Calculated properties

1. hcp Ru (11-22)[1-100] symmetrical tilt grain boundary containing Ni, 1.06 solute atoms/nm²: r²SCAN (remark: this method missed its lab check) most negative segregation energy among the sites, from the most stable site in bulk Ru (negative = attractive) -0.17 eV